Simulation summary

At the SevenNet-0 (machine-learned potential) level, Mg3ZnGa2Al3 (#189) shows an elastic modulus C44 of 10.38 GPa, a polycrystalline Poisson's ratio ν (Hill average) of 0.399, a longitudinal sound speed in the polycrystalline material of 4.635 km/s, a shear sound speed (polycrystalline) of 1.899 km/s and a Debye temperature derived from elastic moduli of 241.9 K. At the PET-MAD-S 1.6 (machine-learned potential) level, MgZrZn2 (#123) shows an elastic modulus C44 of 64.32 GPa, a polycrystalline Poisson's ratio ν (Hill average) of 0.299, a longitudinal sound speed in the polycrystalline material of 4.606 km/s, a shear sound speed (polycrystalline) of 2.467 km/s and a Debye temperature derived from elastic moduli of 313.3 K. According to optPBE-vdW, Ba2SrNBi (P4/mmm) has an elastic modulus C44 of 32.85 GPa, a polycrystalline Poisson's ratio ν (Hill average) of 0.205, a longitudinal sound speed in the polycrystalline material of 3.610 km/s, a shear sound speed (polycrystalline) of 2.199 km/s and a Debye temperature derived from elastic moduli of 226.2 K. At the PET-MAD-S 1.6 (machine-learned potential) level, Hf3Si5C8 (#156) shows an elastic modulus C44 of 32.33 GPa, a polycrystalline Poisson's ratio ν (Hill average) of 0.319, a longitudinal sound speed in the polycrystalline material of 6.504 km/s, a shear sound speed (polycrystalline) of 3.352 km/s and a Debye temperature derived from elastic moduli of 482.9 K. According to PET-OMat-S (machine-learned potential), KNaCu2Se2 (P-3m1) has an elastic modulus C44 of 12.77 GPa, a polycrystalline Poisson's ratio ν (Hill average) of 0.277, a longitudinal sound speed in the polycrystalline material of 3.894 km/s, a shear sound speed (polycrystalline) of 2.163 km/s and a Debye temperature derived from elastic moduli of 253.7 K. According to PET-OMat-S (machine-learned potential), CsLi2AsBr6 (#148) has an elastic modulus C44 of 3.33 GPa, a polycrystalline Poisson's ratio ν (Hill average) of 0.286, a longitudinal sound speed in the polycrystalline material of 2.405 km/s, a shear sound speed (polycrystalline) of 1.317 km/s and a Debye temperature derived from elastic moduli of 133.1 K. According to MACE-MPA-0 (machine-learned potential), InScO2 (#166) has an elastic modulus C44 of 24.58 GPa, a polycrystalline Poisson's ratio ν (Hill average) of 0.322, a longitudinal sound speed in the polycrystalline material of 5.343 km/s, a shear sound speed (polycrystalline) of 2.736 km/s and a Debye temperature derived from elastic moduli of 363.1 K. At the PET-OMat-S (machine-learned potential) level, KCuS (#187) shows an elastic modulus C44 of 18.06 GPa, a polycrystalline Poisson's ratio ν (Hill average) of 0.235, a longitudinal sound speed in the polycrystalline material of 4.941 km/s, a shear sound speed (polycrystalline) of 2.908 km/s and a Debye temperature derived from elastic moduli of 342.3 K. According to MACE-MPA-0 (machine-learned potential), FeGa2S4 (#111) (remark: not the ground state) has an elastic modulus C44 of 29.26 GPa, a polycrystalline Poisson's ratio ν (Hill average) of 0.286, a longitudinal sound speed in the polycrystalline material of 4.637 km/s, a shear sound speed (polycrystalline) of 2.539 km/s and a Debye temperature derived from elastic moduli of 303.2 K. According to HSE06, ZnLaYAl (#216) has an elastic modulus C44 of 54.89 GPa, a polycrystalline Poisson's ratio ν (Hill average) of 0.220, a longitudinal sound speed in the polycrystalline material of 4.557 km/s, a shear sound speed (polycrystalline) of 2.732 km/s and a Debye temperature derived from elastic moduli of 305.7 K. At the r²SCAN level, K2NiCl4 (P4/mmm) shows an elastic modulus C44 of 9.17 GPa, a polycrystalline Poisson's ratio ν (Hill average) of 0.247, a longitudinal sound speed in the polycrystalline material of 3.545 km/s, a shear sound speed (polycrystalline) of 2.056 km/s and a Debye temperature derived from elastic moduli of 222.8 K. According to PET-OMAD-S (machine-learned potential), In4AlN5 (R3m) has an elastic modulus C44 of 46.31 GPa, a polycrystalline Poisson's ratio ν (Hill average) of 0.327, a calculated Vickers hardness (empirical relation) of 8.314 GPa, a longitudinal sound speed in the polycrystalline material of 5.792 km/s, a shear sound speed (polycrystalline) of 2.939 km/s and a Debye temperature derived from elastic moduli of 402.2 K.